OH-terminated α-cristobalite SiO2(101) bearing 4.9 single Si–OH groups per square nanometer, surface O atom (bonded to Si, and to Ta of the adsorbate; level with the adsorbate-free surface's top heavy atom) beside reacted Ta(NMe2)5 (turned into C10H31N5Ta (with H from the slab, on O)), coverage 0.61 per nm²
functional: r2SCAN+rVV10
remark: other products may be lower
bond length O-Si: 1.61 Å
bond length O-Ta (to the adsorbate): 2.01 Å